Calculations on InIr2Ti(110) (P4/mmm, No. 123) (film thickness 4.2 Å) with r2SCAN yield a surface energy γ of 1.94 J m⁻².

With PET-MAD-S 1.6 (machine-learned potential), we obtain for the (10-10) surface of ScAgGe (P-62m) (19.7 Å film) a surface energy γ of 1.46 J m⁻².

Calculations on Bi2O2Se3Sr2(010) (C2/m, No. 12) (film thickness 4.1 Å) with PBEsol yield a surface energy γ of 0.44 J m⁻².

Calculations on the (10-10) surface of VNiGa (P63/mmc) (10.7 Å film) with r²SCAN+SOC (remark: doubtful: it includes the strain energy of another functional's geometry) yield a surface energy γ of 2.13 J m⁻².

With r2SCAN, we obtain for lead(IV) oxide(001) (Pnnm, No. 58) (film thickness 8.5 Å) a surface energy γ of 1.38 J m⁻².

Calculations on Ca3InN3(001) (Cmcm, No. 63) (film thickness 7.5 Å) with r2SCAN yield a surface energy γ of 0.69 J m⁻².

With r²SCAN+SOC, we obtain for the (100) surface of Ag3Cu (P4/nmm) (5.7 Å film) (remark: doubtful: it includes the strain energy of another functional's geometry) a surface energy γ of 1.17 J m⁻².

Calculations on the (11-20) surface of V2NAs (P63/mmc) (7.6 Å film) with HSE06 (remark: doubtful: it includes the strain energy of another functional's geometry) yield a surface energy γ of 1.42 J m⁻².

With BLYP+D3, we obtain for the (100) surface of Al5P4Sb (I-4) (17.7 Å film) (remark: doubtful: it includes the strain energy of another functional's geometry) a surface energy γ of 1.62 J m⁻².

With HSE06, we obtain for FeB-type zirconium monogermanide(110) (film thickness 5.1 Å) (remark: doubtful: it includes the strain energy of another functional's geometry) a surface energy γ of 1.55 J m⁻².

With PET-OMAD-S (machine-learned potential), we obtain for the (110) surface of BaSrPdAg (F-43m) (10.8 Å film) a surface energy γ of 0.39 J m⁻².

With HSE06, we obtain for HfRuSi(010) (Pnma, No. 62) (film thickness 4.0 Å) (remark: doubtful: it includes the strain energy of another functional's geometry) a surface energy γ of 2.74 J m⁻².

With optB88-vdW, we obtain for MgO3Zn2(11-20) (P-3m1, No. 164) (film thickness 4.5 Å) (remark: doubtful: it includes the strain energy of another functional's geometry) a surface energy γ of 2.24 J m⁻².

Calculations on CdLi2Sb(110) (Fm-3m, No. 225) (film thickness 7.1 Å) with PBEsol yield a surface energy γ of 0.52 J m⁻².

Calculations on BiIrY(10-10) (P-62m, No. 189) (film thickness 13.1 Å) with HSE06 (remark: doubtful: it includes the strain energy of another functional's geometry) yield a surface energy γ of 1.06 J m⁻².

Calculations on the (010) surface of MnFeS3 (P21/m) (4.8 Å film) with PBEsol (remark: doubtful) yield a surface energy γ of 0.77 J m⁻².

Calculations on Si3Ti2V(010) (Amm2, No. 38) (film thickness 7.5 Å) with HSE06 (remark: doubtful: it includes the strain energy of another functional's geometry) yield a surface energy γ of 2.23 J m⁻².

With r2SCAN, we obtain for Al5Ni2RuTi2(101) (P4/mmm, No. 123) (film thickness 8.6 Å) a surface energy γ of 2.38 J m⁻².

With rigid-ion Morse (force field), we obtain for the (001) surface of Ni4ZnO5 (Immm) (21.9 Å film) (remark: not the ground state) a surface energy γ of 2.07 J m⁻².

Calculations on Co2Ni4Pt(010) (Imm2, No. 44) (film thickness 8.7 Å) with PBEsol yield a surface energy γ of 2.66 J m⁻².

Calculations on AlLaZn(100) (C2/m, No. 12) (film thickness 7.6 Å) with LDA (remark: doubtful: it includes the strain energy of another functional's geometry) yield a surface energy γ of 1.34 J m⁻².

Calculations on N4Ti4V(001) (I4/m, No. 87) (film thickness 6.3 Å) with r²SCAN+D3(BJ) yield a surface energy γ of 2.07 J m⁻².

Calculations on Au5Cu6Zn(001) (Immm, No. 71) (film thickness 11.8 Å) with vdW-DF2 (remark: doubtful: it includes the strain energy of another functional's geometry) yield a surface energy γ of 0.60 J m⁻².

Calculations on CaGaRh2Si(100) (P4/nmm, No. 129) (film thickness 4.1 Å) with HISS (remark: doubtful: it includes the strain energy of another functional's geometry) yield a surface energy γ of 1.42 J m⁻².